Relaxed structures from a DFT study of the aqueous oxidation of the Si-Si bond of SiH2-Si on an edge of a ten-atom cage cut from silicon and capped with H, as on a (100) face (a cluster model of silicon) by H2O2 with HF; 3 further explicit waters, its parts already together, one-step oxidation

They can include metastable forms and fragments. Learned potentials proposed many of the starting structures.

The reactants' complex (1 F, 25 H, 5 O and 10 Si atoms, singlet), relaxed in B3LYP-D4 in a continuum of water:
41
pbc="F F F"
Si -3.564 0.57 -1.375
Si -4.036 -0.725 0.527
Si -3.22 -2.902 0.197
Si -0.896 -2.835 -0.142
Si -0.514 -1.557 -2.073
Si -1.241 0.646 -1.72
Si -0.285 1.644 0.174
Si -0.661 0.304 2.063
Si -2.986 0.226 2.4
Si 0.056 -1.913 1.795
O 3.186 -1.61 -0.577
O 2.32 -0.476 -0.403
F 3.438 3.228 -1.829
O 2.761 1.04 -2.571
O 3.68 3.325 0.909
O 3.311 0.745 1.7
H -4.239 -0.022 -2.564
H -4.096 1.949 -1.188
H -5.511 -0.771 0.749
H -3.89 -3.515 -0.984
H -3.535 -3.742 1.387
H -0.388 -4.224 -0.342
H -1.351 -2.136 -3.163
H 0.899 -1.62 -2.522
H -0.946 1.474 -2.927
H 1.157 1.924 -0.026
H -0.965 2.951 0.401
H -0.01 0.912 3.259
H -3.299 -0.584 3.612
H -3.514 1.601 2.624
H 1.538 -2.037 1.79
H -0.443 -2.698 2.961
H 2.717 -2.314 -0.092
H 2.717 -0.013 0.401
H 2.549 0.469 -1.781
H 3.13 2.303 -2.148
H 1.953 1.073 -3.107
H 2.964 3.884 1.247
H 3.568 3.334 -0.066
H 3.468 1.69 1.442
H 4.178 0.402 1.962

The products' complex (1 F, 25 H, 5 O and 10 Si atoms, singlet), relaxed in B3LYP-D4 in a continuum of water:
41
pbc="F F F"
Si 3.728 -1.48 -1.815
Si 1.837 -0.274 -2.509
Si -0.114 -1.499 -2.053
Si -0.275 -2.186 0.188
Si 1.682 -3.324 0.806
Si 3.561 -1.957 0.478
Si 3.417 0.052 1.687
Si 1.737 1.508 0.907
Si 1.857 1.804 -1.42
Si -0.61 -0.434 1.717
O 0.2 0.947 1.259
O -2.446 1.965 -1.641
F -3.57 2.977 2.107
O -4.936 0.669 1.6
O -3.767 -0.224 -0.716
O -1.662 2.984 0.676
H 3.829 -2.755 -2.578
H 4.955 -0.682 -2.085
H 1.904 -0.049 -3.982
H -1.308 -0.705 -2.449
H -0.089 -2.73 -2.892
H -1.439 -3.109 0.331
H 1.841 -4.555 -0.018
H 1.585 -3.733 2.234
H 4.781 -2.687 0.931
H 4.698 0.795 1.519
H 3.224 -0.221 3.138
H 1.872 2.814 1.606
H 3.129 2.509 -1.747
H 0.719 2.65 -1.874
H -0.116 -0.844 3.059
H -2.039 -0.061 1.824
H -1.681 1.662 -2.153
H -2.921 1.137 -1.366
H -2.725 2.978 1.483
H -4.745 0.06 2.329
H -4.458 1.496 1.832
H -4.48 -0.526 -1.299
H -4.217 0.066 0.117
H -1.011 2.324 0.993
H -1.945 2.637 -0.223
